{"formula": "transition state in the aqueous oxidation of the Si-H bond of Si(GeH3)3-H (a cluster model of SiGe) by peracetic acid with HF", "case": "3 further explicit waters, etchant at 1 mol/L, its parts already together, one-step oxidation; at this point: Si-O forms, H-O forms, Si-H breaks, O-O breaks and 4 H transfers", "xc": "B3LYP-D4/C-PCM", "Si-H distance (bond to the leaving group) [Å]": 1.555, "magnitude of the imaginary frequency [cm-1]": 585, "Si-O distance (forming bond) [Å]": 1.829, "angle between the forming bond and the bond to the leaving group [degrees]": 62}
{"formula": "monoclinic As2Se3", "sg": "P21/c", "case": "Nb on As's site, on the 4e site with 3 Se neighbours at a mean 2.43 Å", "xc": "r2SCAN+rVV10", "distance from the Nb atom to its nearest neighbour, Se (charge +2) [Å]": 2.35, "displacement of the Nb atom from the lattice site (charge +2) [Å]": 0.63, "distance from the Nb atom to its nearest neighbour, Se (charge +1) [Å]": 2.44, "displacement of the Nb atom from the lattice site (charge +1) [Å]": 0.66, "distance from the Nb atom to its nearest neighbour, Se (charge 0) [Å]": 2.48, "displacement of the Nb atom from the lattice site (charge 0) [Å]": 0.51}
{"formula": "H* on Mo(110) with 12.5 pre-adsorbed CO* per nm²", "case": "supercell area of 1.12 nm²", "xc": "rev-vdW-DF2", "remark": "this method missed its lab check on clean surfaces", "formation energy (against H2(g)) [eV]": -0.50, "change in adsorption energy from the clean surface (positive if weaker) [eV]": 0.21}
{"formula": "amorphous 1:4:1 indium-gallium-zinc oxide", "case": "Ga atom (bonded to 5 O; 3.23 Å from the defect) at an O vacancy holding one H (charge +1; as H on metal; the missing O was bonded to 1 In, 1 Ga and 1 Zn; nearest metals Ga at 2.1 Å, Zn at 2.1 Å, In at 2.7 Å, Ga at 2.7 Å and Zn at 3.1 Å)", "xc": "HSE06 on r2SCAN geometries", "remark": "such values missed their lab check; a learned potential made the glass", "quadrupole coupling C_Q of ⁷¹Ga [MHz]": 20.9}
{"formula": "Ge2O≡Si• center near the interface of HfO₂/SiO₂ with Si₀.₇₅Ge₀.₂₅(001) coherently strained to Si", "case": "0.4 Å into the Si0.75Ge0.25 from interface 4, the lower (001) face of Si0.75Ge0.25 against SiO2, total charge 0, reaction: Si-H + H2S → Si-SH + H2", "xc": "HISS", "remark": "one path at one site in one model; more than one step, with one saddle converged; not checked against measurements", "energy of the transition state relative to the neutral passivated site alone and H2S in the gas [eV]": 1.40}
{"formula": "gaseous La(NHMe)3", "case": "name: tris(methylamido)lanthanum", "xc": "binary-encounter-Bethe (BEB) theory on G0W0 levels//ωB97X-D3(BJ)", "remark": "not checked against measurements", "peak total electron-impact ionization cross section [Å²]": 24.9, "electron energy at the peak of the ionization cross section [eV]": 70}
{"formula": "monoclinic O₂Zr", "sg": "P2₁/c", "case": "Sb on the Zr site, total magnetic moment 0 μB for q = +1 and 1 μB for q = 0", "xc": "DD-r2SCAN", "remark": "one charge is never the lowest (negative U); from an extrapolated curve; such barriers missed their lab check, and real ones can be far lower", "classical capture barrier from the configuration-coordinate curves (electron capture at charge +1) [eV]": 0.08}
{"formula": "ligand-exchange pathway from TiHF₃ + BH₃ to TiH₂F₂ + BH₂F in the gas phase", "xc": "ωB97X-D3(BJ)", "reaction entropy at 298 K and 1 bar [J/(mol K)]": 17.5, "zero-point contribution to the reaction enthalpy [kJ/mol]": -0.9}
{"formula": "reaction Ir(EtCp)(cod)* → Ir(cyclo[C(CHCH3)CHCHCHCH])(cod)* + H* on Ir(211) precovered with 7.7 CO per nm²", "case": "1.82 nm² cell, cod: 1,5-cyclooctadiene", "xc": "harmonic transition-state theory on optB88-vdW//rev-vdW-DF2", "remark": "the same calculation in rev-vdW-DF2 missed its lab check on clean surfaces' barriers; may be too fast, as any rise to the separated fragments isn't counted", "log10 of the forward rate constant in s⁻¹ (200 °C)": 7.0, "log10 of the forward rate constant in s⁻¹ (300 °C)": 8.0, "log10 of the forward rate constant in s⁻¹ (400 °C)": 8.7}
{"formula": "wurtzite ZnO(10-10) face after fluorination to 11.9 F atoms per nm²", "case": "Si atom (in Cl2HSi; bonded to H and 2 Cl, and to O of the surface) of reacted SiHCl3 (split into Cl2HSi (on O) and Cl (on Zn)), adsorbate coverage of 0.75 per nm²", "xc": "PBEsol ΔSCF on r2SCAN+rVV10 geometries", "remark": "not checked against measurements; the surface is metastable, as it has a lower form; other products may be lower", "core-level Si 2p3/2 binding-energy shift (relative to Si bonded to H and 3 Cl in gaseous SiHCl3) [eV]": -0.22}
{"formula": "amorphous Si₃₀B₈O₇₂ (borosilicate glass, 4 B : 15 Si)", "case": "one CO2 molecule, at the minimum-energy site of one simulation cell, centre 2.85 Å from the closest atom of the guest-free glass, closest contact C···O = 2.86 Å", "xc": "PBE0-D3(BJ) on r2SCAN+rVV10 geometries", "remark": "not checked against measurements; the glass is a bond-switching model", "solution energy (from the free gas, negative if bound) [eV]": -0.39}
{"formula": "Ru(dmpd)2 adsorbed on Ru(10-15) precovered with 5.9 NH per nm²", "case": "1.69 nm² cell, dmpd: 2,4-dimethylpentadienyl", "xc": "rev-vdW-DF2", "remark": "this method missed its lab check on clean surfaces; the layer rearranges into a higher form than its reference, and a lower one may exist; the search may have missed a lower arrangement of the layer", "adsorption energy (negative if bound) [eV]": -1.74}
{"formula": "isolated Zn adatom at the B-type step (triangular microfacet) on Rh(111)", "xc": "GGA-PBEsol", "remark": "the same calculation in r2SCAN+rVV10 missed its lab check on metal adatoms", "adsorption energy at the step's foot, from the free atom (negative if bound) [eV]": -2.707}
{"formula": "Na₂Si₂O₅ in the amorphous state", "case": "one H2 molecule", "xc": "r2SCAN+rVV10", "remark": "not checked against measurements; a learned potential made the glass", "solution energy at the lowest site (from the free gas, negative if bound, median over 5 cells) [eV]": -0.17, "solution energy at the lowest site with zero-point energy (from the free gas, negative if bound, median over 5 cells) [eV]": -0.03}
{"formula": "ordered PbZr₀.₅Ti₀.₅O₃", "sg": "R3m", "case": "Ni on the Zr site", "xc": "r²SCAN", "remark": "this charge state isn't settled", "local moment on the Ni atom (charge -2, in its PAW sphere) [μB]": 1.64}
{"formula": "amorphous In-Ga-Zn oxide (In:Ga:Zn = 2:2:1)", "case": "O atom (neighbours Ga at 1.89 Å (which has 4 O), Zn at 2.00 Å (4 O), Ga at 2.03 Å (5 O), In at 2.24 Å (6 O)), defect-free, quenched sample 7, 1 eV broadening, energy scale calibrated to ZnO's measured peak", "xc": "r2SCAN with half a core hole", "remark": "such values missed their lab check; a learned potential made the glass", "onset of the O K-edge absorption (where the cross-section reaches 0.25 Mb) [eV]": 532.72, "centroid of the O K-edge absorption (over 528 to 548 eV) [eV]": 538.90, "peak energy of the O K-edge absorption (1st of 3 peaks) [eV]": 536.0, "peak energy of the O K-edge absorption (2nd of 3 peaks) [eV]": 538.4, "peak energy of the O K-edge absorption (3rd of 3 peaks) [eV]": 542.5}
{"formula": "defect complex of C_O and H near the interface of amorphous Al₂O₃ on amorphous InGaZn₄O₇", "case": "at a depth of 1.9 Å in amorphous InGaZn₄O₇ from interface 1", "xc": "r²SCAN", "remark": "one site in one model; a metastable level in HSE06; the glass itself may hold the carrier; the passivant doesn't stay bonded at the defect; its depth differs with its charge; the same calculation in HSE06 missed its lab check", "transition level above valence band of amorphous InGaZn4O7 (+2/+1) [eV]": 0.89}
{"formula": "α-Al₂O₃", "case": "C–Y defect pair (C_O–Y_Al), charge 0, spin 1, about C1 symmetry, nucleus: Al with 5 O at 1.85 to 2.03 Å and 1 C at 1.93 Å, 1.93 Å from the atom with the most spin", "xc": "HSE", "remark": "the isotropic part lacks core polarization", "isotropic ²⁷Al hyperfine coupling a [MHz]": -25.3, "axial ²⁷Al hyperfine coupling b (A∥ = a + 2b) [MHz]": 1.51}
{"formula": "oxygen interstitial defect in amorphous In-Ga-Zn oxide of metal composition In:Ga:Zn = 3:2:1", "case": "site in which it sits as a peroxide ion with charge 0, the two O atoms having In neighbours at 2.28, 2.43, 2.49 Å and at 2.14, 2.20, 2.43 Å respectively", "xc": "HSE", "remark": "a learned potential made the glass; not checked against measurements, and a related check on crystals missed; a single hole may be bound too weakly; one site in one model; a lower form of another sort isn't counted", "transition level below conduction band (0/-1) [eV]": 1.03, "transition level below conduction band (-1/-2) [eV]": 1.64, "transition level above valence band (0/-1) [eV]": 1.35, "transition level above valence band (-1/-2) [eV]": 0.74}
{"formula": "SnO₂ (P42/mnm) heavily doped with Mn to 1.1×10²¹ cm⁻³ (4.17% substitution of Sn)", "case": "without spin-orbit coupling, periodic arrangement of neutral dopant atoms, undoped bulk r2SCAN cell dimensions", "xc": "LAK on r2SCAN geometries", "remark": "not checked against measurements", "mean energy of the lowest minority-spin Mn d level in the conduction band (above the valence band edge) [eV]": 2.71, "bottom of the lowest minority-spin Mn d level in the conduction band (above the valence band edge) [eV]": 2.69, "top of the lowest minority-spin Mn d level in the conduction band (above the valence band edge) [eV]": 2.73, "filling of the lowest minority-spin Mn d level in the conduction band [%]": 0.0, "share on Mn of the lowest minority-spin Mn d level in the conduction band [%]": 87}
{"formula": "amorphous 1:2:1 indium-gallium-zinc oxide", "case": "Ga atom (bonded to 6 O; 3.78 Å from the defect) at interstitial H (charge -1; as H on metal; nearest metals Zn at 1.6 Å, Zn at 1.8 Å, Zn at 2.9 Å, In at 3.3 Å and Ga at 3.5 Å)", "xc": "r²SCAN", "remark": "not checked against measurements; a learned potential made the glass; usually not the lowest form at this charge; includes a lasting rearrangement of the glass; without the cell's charged background, about 0.2 eV higher per unit of positive charge; with the core hole its sign may differ", "initial-state Ga 1s binding-energy shift (relative to its element's mean in the defect-free film) [eV]": -0.30, "initial-state Ga 1s binding-energy shift (relative to the same atom without the defect) [eV]": 0.22}
{"formula": "C/Mo₃Si(110) (adatom, Si-terminated surface, preadsorbed CO at 3.0 nm⁻²)", "case": "supercell area of 1.35 nm²", "xc": "r2SCAN+rVV10//rev-vdW-DF2", "remark": "the same calculation in rev-vdW-DF2 missed its lab check on clean surfaces", "formation energy (against CH4(g) and H2(g)) [eV]": 2.63, "change in adsorption energy from the clean surface (positive if weaker) [eV]": -0.05}
{"formula": "amorphous 1:1:2 indium-gallium-zinc oxide", "case": "O atom (bonded to 1 Ga and 3 Zn; 3.84 Å from the defect) at an O vacancy (charge +2; the missing O was bonded to 4 Zn; nearest metals Zn at 1.9 Å, Zn at 2.2 Å, Zn at 2.4 Å, Zn at 2.7 Å and Zn at 2.9 Å)", "xc": "HSE06 on r2SCAN geometries", "remark": "such values missed their lab check; a learned potential made the glass", "quadrupole coupling C_Q of ¹⁷O [MHz]": 2.96}
{"formula": "amorphous Y2O3", "case": "reaction Y-O + NH3 → Y-NH2 + H-O of one molecule with one Y-O bond, lowest found in a search over such bonds", "xc": "r2SCAN+rVV10", "remark": "barely checked against measurements; a learned potential made the glass; probably about 0.2 eV too low, to judge by coupled cluster on molecules; the search is unsure in glasses with a metal; the attacked bond doesn't fully break", "transition-state energy (relative to the free gas and the empty glass) [eV]": -0.21}
{"formula": "Ga₂O₃ in the amorphous state", "case": "Ga atom (bonded to 4 O; 2.96 Å from the defect) at interstitial H (charge -1; as H on metal; nearest metals Ga at 1.6 Å, Ga at 1.9 Å, Ga at 2.9 Å, Ga at 3.0 Å and Ga at 3.4 Å)", "xc": "LAK on r2SCAN geometries", "remark": "such values missed their lab check; a learned potential made the glass; usually not the lowest form at this charge; includes a lasting rearrangement of the glass", "quadrupole coupling C_Q of ⁷¹Ga [MHz]": -20.4}
{"formula": "amorphous InGaZnO₄ cooled from the melt at 270 K/ps", "case": "O atom (neighbours Zn at 1.99 Å (which has 5 O), In at 2.15 Å (6 O), In at 2.18 Å (5 O), Zn at 2.50 Å (5 O)), no defects, quench #2, broadening = 1 eV, energy calibrated to expt. ZnO peak", "xc": "r2SCAN with half a core hole", "remark": "not checked against measurements; a learned potential made the glass", "peak cross-section of the O K-edge absorption (1st of 5 peaks) [Mb]": 0.95, "peak cross-section of the O K-edge absorption (2nd of 5 peaks) [Mb]": 0.85, "peak cross-section of the O K-edge absorption (3rd of 5 peaks) [Mb]": 0.99, "peak cross-section of the O K-edge absorption (4th of 5 peaks) [Mb]": 0.64, "peak cross-section of the O K-edge absorption (5th of 5 peaks) [Mb]": 0.42}
{"formula": "Al₃Ru₂", "sg": "I4/mmm", "case": "vacancy-mediated Ga diffusion, substituting for Al, as a complex with a vacant Al site", "xc": "PBEsol on r2SCAN geometries", "remark": "not checked against measurements", "solute-vacancy binding energy (positive if they attract) [eV]": 0.05}
{"formula": "AlSb", "case": "Zr on the Al site, 1×10²⁰ cm⁻³ of defects in the +1 charge state, neglecting phonon-carrier scattering", "xc": "r2SCAN + T-matrix and Boltzmann transport", "remark": "this method missed its lab check on dopants that give free carriers", "mean phonon-defect scattering rate from the mass change alone (0.5 THz) [ns⁻¹]": 0.020, "mean phonon-defect scattering rate from the mass change alone (1 THz) [ns⁻¹]": 0.49, "mean phonon-defect scattering rate from the mass change alone (1.5 THz) [ns⁻¹]": 8.6, "mean phonon-defect scattering rate from the mass change alone (2 THz) [ns⁻¹]": 22, "mean phonon-defect scattering rate from the mass change alone (3 THz) [ns⁻¹]": 11}
{"formula": "gas-phase abstraction by F from the nickel complex Ni(tmeda)Cl₂, yielding Ni(CH₃N(CH₃)CH₂CHN(CH₃)CH₃)Cl₂ and HF", "case": "tmeda: tetramethylethylenediamine", "xc": "transition-state theory with Eckart tunneling on r2SCAN-D4//ωB97X-D3(BJ)", "remark": "not checked against measurements; in ωB97M-V at 300 °C it's limited by collisions, so only an upper bound; spin-contaminated; part of the path wasn't followed, so the barrier may be higher; overstated, as the saddle lies below the reactants", "log10 of the rate constant in cm³ molecule⁻¹ s⁻¹ (100 °C, high-pressure limit)": -9.3, "log10 of the rate constant in cm³ molecule⁻¹ s⁻¹ (200 °C, high-pressure limit)": -9.2, "log10 of the rate constant in cm³ molecule⁻¹ s⁻¹ (300 °C, high-pressure limit)": -9.2, "log10 of the rate constant in cm³ molecule⁻¹ s⁻¹ (400 °C, high-pressure limit)": -9.2}
{"formula": "amorphous 5:1:3 indium-gallium-zinc oxide", "case": "Ga atom (bonded to 5 O at 1.82 to 2.19 Å), sample 6, generated by quenching, no defect introduced", "xc": "r2SCAN with semicore states", "remark": "such values missed their lab check; a learned potential made the glass", "quadrupole coupling C_Q of ⁷¹Ga [MHz]": 11.7}
{"formula": "short-circuited Cu/o-Hf₀.₅Zr₀.₅O₂/Cu heterostructure (polar Pca2_1 phase, all layers (001)-oriented)", "case": "single-domain ordered-alloy film of 8 cation layers, abrupt interfaces, fcc-Cu coherently strained to the film, cubic fluorite as the polarization reference", "xc": "r2SCAN+rVV10", "remark": "not checked against measurements", "out-of-plane electric field in the film (negative if it opposes the polarization) [MV/cm]": 2.0}
{"formula": "an intermediate of the gas-phase ligand exchange Rh(EtCp)(chd) + AlCl3 → Rh(chd)Cl + Al(EtCp)Cl2", "case": "singlet, with both the old and the new bonds; chd: 1,3-cyclohexadiene", "xc": "PBE0-D3(BJ)//ωB97X-D3(BJ)", "remark": "not checked against measurements", "enthalpy at 298 K relative to the separated reactants [kJ/mol]": -44.7}